harmonic transition-state theory on rev-vdW-DF2 run on the reaction Ru(acac)(CO)2* → Ru(acac)(CO)* + CO* on Al/Ru-terminated RuAl(110), acac: acetylacetonate (remark: this method missed its lab check on barriers) finished: log10 of the forward rate constant in s⁻¹ at 200 °C = 6.6, log10 of the forward rate constant in s⁻¹ at 300 °C = 7.5, log10 of the forward rate constant in s⁻¹ at 400 °C = 8.2, log10 k_b (s⁻¹ per site, unit coverages) at 300 °C = 4.7
r2SCAN ΔSCF on HSE06 geometries run on Al2O3 on (0001)-oriented GaN, Ga atom (bonded to 4 N at 1.90 to 1.96 Å; 4.0 Å from the defect's centre; 3.5 Å into the GaN from the interface at the Ga face (0001) of GaN) at interstitial H (charge -1; 0.1 Å into the amorphous Al2O3 from the interface at the Ga face (0001) of GaN) in a stack (remark: atoms' shifts narrowly missed their lab check; one small model of the interface; the glass has partly ordered) finished: Ga 2p BE shift vs. the same atom without the defect = -0.56 eV
HSE06 run on h-boron nitride [P63/mmc, No. 194], nitrogen–magnesium complex (N_B–Mg_B), at the measured lattice, charge 0, spin 1/2, about C1 symmetry, nucleus: B with 3 N at 1.43 to 1.47 Å, 2.45 Å from the atom with the most spin (remark: in a test radical the isotropic part was over 25% off the all-electron value) finished: A(¹¹B) principal value (smallest in magnitude) = -1.60 MHz, boron-11 HFC principal value (second largest in magnitude) = -3.74 MHz, largest-magnitude principal value of A(¹¹B) = -3.97 MHz, core spin-polarisation contribution to the ¹¹B Fermi contact term = 0.05 MHz
CCSD(T)//ωB97X-D3(BJ) run on gas-phase ion-pair formation e⁻ + InMe2(dmp) → InMe(dmp)⁺ + CH3⁻ + e⁻, dmp: 3-dimethylaminopropyl (remark: not checked against measurements) finished: thermochemical threshold at 0 K = 7.69 eV
r2SCAN + harmonic transition-state theory run on TiSi2 [Cmcm], I migration by the interstitial mechanism, at rest I takes a site of Si and pushes that atom out, in the fastest direction, along [001] (remark: not checked against measurements; the lowest interstitial has a host atom off its site, which may take a high barrier to reach; the small cell strains the interstitial, raising its energy; the small cell strains the saddle, raising its energy; a lower path may have been missed; most of the impurity would be trapped at vacancies, so a measured diffusivity would be lower; reaching this path from the most stable site may cost more) finished: log10 of the diffusion coefficient in m²/s at 100 °C = -38.4, log10 of the diffusion coefficient in m²/s at 400 °C = -24.4, log10 of the diffusion coefficient in m²/s at 800 °C = -17.9, diffusion E_a (local Arrhenius slope, 400 °C) = 2.34 eV, log10 of the diffusion pre-exponential factor D_0 (m²/s) at 400 °C = -6.9
optB86b-vdW on r2SCAN geometries run on Ta5N6 [P63/mcm, No. 193], hafnium interstitial (Hf_i) (remark: not checked against measurements; it pushes an atom of Ta off its site) finished: Hf defect formation energy (reference: elemental bulk Hf) = -0.39 eV
optB88-vdW//rev-vdW-DF2 run on HCOOH* dissociation to HCOO* + H* on CH2CHCHCH2/Ru(0001) with 2.0 CH2CHCHCH2 species/nm², 1.02 nm² cell (remark: not checked against measurements) finished: energy of reaction with all species adsorbed separately = -0.98 eV
PBE0-D3(BJ) on r2SCAN+rVV10 geometries run on amorphous SnO2 network, reaction Sn-O + NH3 → Sn-NH2 + H-O of one molecule with one Sn-O bond, at one 2.04 Å bond picked for a low product, with the attacked Sn bonded to 6 O, and the leaving O to 2 Sn at an angle of 141° to the bond (remark: not checked against measurements; a learned potential made the glass; other bonds change too; the search is unsure in glasses with a metal) finished: energy of the molecular precursor state relative to the gas-phase molecule plus the empty glass = 0.08 eV
r2SCAN ΔSCF on HSE06 geometries run on (001)Si/HfO2 structure, O atom (bonded to 3 Hf at 2.01 to 2.25 Å; 0.4 Å from the defect's centre; 5.1 Å into the amorphous HfO2 from the interface) at an O vacancy (charge +2; 5.3 Å into the amorphous HfO2 from the interface) in a stack (remark: atoms' shifts narrowly missed their lab check; one small model of the interface; includes a wider rearrangement of the stack; atoms move off their sites; the defect has rebonded away from its first site; not converged with the cell's size) finished: O 1s CLS vs. mean BE inside defect-free a-HfO2 = 0.48 eV
r²SCAN run on amorphous GaZnO_x (Ga/Zn = 5/1), O atom (bonded to 2 Ga and 1 Zn; 3.34 Å from the defect) at interstitial H (charge -1; as H on metal; nearest metals Ga at 1.6 Å, Zn at 2.0 Å, Ga at 3.1 Å, Zn at 3.1 Å and Zn at 3.2 Å) (remark: not checked against measurements; a learned potential made the glass; usually not the lowest form at this charge; includes a lasting rearrangement of the glass; without the cell's charged background, about 0.2 eV higher per unit of positive charge; with the core hole its sign may differ) finished: O 1s XPS binding energy shift (initial-state approximation) referenced to the mean of all O sites in the defect-free film = -0.15 eV, defect-induced initial-state shift in the O 1s binding energy of the same atom = 0.09 eV
rev-vdW-DF2 run on IrCp(CO)2 adsorbed on Ir(111) precovered with 5.6 NH per nm², 1.61 nm² cell (remark: the layer rearranges into a lower form than its reference; the layer has a lower arrangement that the search missed; the search may have missed a lower arrangement of the layer) finished: nearest-neighbor distance from adsorbate Ir to surface Ir = 2.69 Å, nearest-neighbour C_ads–Ir_surf distance = 1.95 Å, longest iridium-carbon bond length in the adsorbate = 2.35 Å, d(C–C) in the adsorbate = 1.43 Å, intramolecular C–O bond length of the adsorbed species = 1.20 Å
HSE06 run on zircon-type ZrSiO4, nitrogen atom occupying an oxygen lattice site (N_O), charge +2, spin 1/2, about C1 symmetry, nucleus: Si with 3 O at 1.59 to 1.60 Å and 1 N at 1.83 Å, 1.83 Å from the atom with the most spin (remark: a lower, rearranged state exists; the isotropic part lacks core polarization) finished: weakest principal silicon-29 hyperfine coupling = 22.1 MHz, intermediate-magnitude principal value of the ²⁹Si hyperfine tensor = 22.2 MHz, ²⁹Si A-tensor eigenvalue of greatest magnitude = 22.5 MHz
PBEsol on HSE06 geometries run on (001)Si/Al2O3 structure, O vacancy with added 2 H (charge 0; 0.2 Å into the Si from the interface; nearest its centre are Si at 1.0 Å, H at 1.4 Å and O at 1.4 Å) in a stack (remark: atoms' shifts narrowly missed their lab check; one small model of the interface; includes a wider rearrangement of the stack) finished: defect-induced Si 2p BE shift in the initial-state approximation (one atom, 4.1 Å from the defect center) = -0.13 eV, defect-induced O 1s BE shift in the initial-state approximation (one atom, 4.2 Å from the defect center) = 0.17 eV, defect-induced O 1s BE shift in the initial-state approximation (one atom, 4.5 Å from the defect center) = 0.13 eV, defect-induced O 1s BE shift in the initial-state approximation (one atom, 4.8 Å from the defect center) = 0.08 eV, defect-induced Al 2p BE shift in the initial-state approximation (one atom, 5.1 Å from the defect center) = 0.15 eV, defect-induced Si 2p BE shift in the initial-state approximation (one atom, 5.1 Å from the defect center) = 0.09 eV
HSE06 on r2SCAN geometries run on amorphous InGaZnO_x (In/Ga/Zn molar ratio 1/3/6), O atom (bonded to 1 In and 3 Zn; 2.76 Å from the defect) at interstitial H (charge +1; as a hydroxyl; nearest metals Zn at 2.4 Å, Zn at 2.4 Å, Zn at 2.5 Å, In at 2.8 Å and Ga at 2.8 Å) (remark: such values missed their lab check; a learned potential made the glass; includes a lasting rearrangement of the glass) finished: ¹⁷O C_Q = -2.28 MHz
LAK on r2SCAN geometries run on amorphous GaZnO_x (Ga/Zn = 1/5), Ga atom (bonded to 4 O at 1.81 to 1.87 Å) (the 2nd highest in coupling of 3 such), defect-free, quenched sample 6 (remark: such values missed their lab check; a learned potential made the glass) finished: ⁷¹Ga NMR quadrupolar coupling parameter C_Q = 12.9 MHz
r2SCAN+rVV10 run on bare bixbyite Y2O3(111) slab, etch step *YBr + HBr(g) → *YBr-Br + H (on 1 O) (HBr splitting its H-Br bond; once the site has reacted with 1 HBr), 1.94 nm² cell finished: vacuum-aligned HOMO level of the starting slab = -5.81 eV, LUMO level of the slab before the etch step (E_vac = 0) = -2.29 eV, outward dipole moment of the cell with the products adsorbed, relative to the unreacted surface = -0.67 e Å
r2SCAN molecular dynamics run on initially adsorbate-free Cu(110) slab with Cl added at an areal density of 5.6 nm⁻², recoil ejection of Cl from the surface, kick along the outward normal to the Cl atom, which has 2 Cl-Cu bonds to the surface and is outermost, 0.72 nm² cell at 0 K (remark: not checked against measurements) finished: estimated kinetic energy remaining in the outward motion of Cl once free of the surface, given a recoil of 4.052 eV = 0.15 eV, estimated kinetic energy remaining in the outward motion of Cl once free of the surface, given a recoil of 5.435 eV = 1.60 eV
rev-vdW-DF2//r2SCAN+rVV10 run on Cl-adsorbed Co(0001) (θ = 9.5 Cl/nm², initially adsorbate-free surface), reaction 1/2 Cl2(g) → Cl(surface), 0.63 nm² cell (remark: r2SCAN+rVV10 missed its lab check) finished: integral reaction energy at this coverage, averaged from zero coverage = -1.94 eV, average reaction energy from 6.3 per nm² to this coverage = -1.11 eV
optB88-vdW//rev-vdW-DF2 run on reaction cyclo[C(CH3)(Si)CHCHCHCH]* → (MeCp)* + Si* on Si-terminated ZrSi2(021) (axes c < a < b) (remark: not checked against measurements) finished: energy of reaction with all species adsorbed separately = -0.34 eV
r2SCAN on r2SCAN+rVV10 geometries run on hydroxylated monoclinic HfO2(-111), with 2.3 terminal OH and 2.3 bridging OH per nm², surface O atom (bonded to 2 Hf, and to S of the adsorbate; accepting an H bond from O; 0.5 Å below the adsorbate-free surface's top heavy atom) beside reacted SF4 (split into F3S (on O) and F (on Hf)), coverage 0.76 per nm² (remark: other products may be lower) finished: ground-state Bader charge of O = -1.23 e, Q_Bader of O (final state, incl. core-hole charge) = -0.75 e
r2SCAN+rVV10 run on Zr(NMe2)4 adsorbed on Si(100)-(2×1), with one NH2 and one H on each dimer, and every NH2 on the same side of the row, coverage 0.85 per nm², intact finished: net Bader charge of the adsorbate = 0.00 e, adsorption-induced change in vacuum level, ΔE_vac = 0.23 eV
HISS + one-dimensional multiphonon theory with HSE06 coupling run on bixbyite In2O3 [Ia-3], Se on O's site, net spin 1 μB at charge +3 and 0 μB at charge +2, in a metastable form at charge +2 (remark: it has rearranged away from the named sites; one charge is never the lowest (negative U); other routes probably dominate; such values missed their lab check badly, and real capture can be far faster) finished: direct multiphonon electron capture cross-section at room temperature, charge state +3 = 1.2e-15 cm²
r2SCAN+rVV10 run on amorphous TiSi2O6 network, one Cl2 molecule, at one cell's bottleneck, in a ring of 2 Ti, 4 Si and 6 O atoms, centred 2.27 Å from the nearest atom of the undisturbed glass, closest contact Cl to O 2.69 Å (remark: not checked against measurements; a learned potential made the glass; bonds of the glass change; for the intact gas, which may also react with the glass) finished: permeation barrier (highest point on the lowest-barrier path through the glass, relative to the free gas) = 1.40 eV, diffusion energy barrier ΔE_diff (top of the easiest pathway through the glass, with the lowest-energy site as zero) = 2.03 eV, zero-point energy correction to the permeation barrier = 0.05 eV
HISS run on wurtzite AlN [P63mc], As on N's site, net spin 1 μB at charge +1 and 0 μB at charge 0 (remark: such values missed their lab check) finished: vertical transition energy for radiative electron capture, initial charge state +1 = 4.05 eV, E_abs for electron photoemission to the conduction band from q = 0 (vertical) = 5.83 eV, E_em^vert (h⁺ capture, initial q = 0) = 0.79 eV, E_opt (vertical), hole photoionization to the valence band from charge +1 = 2.57 eV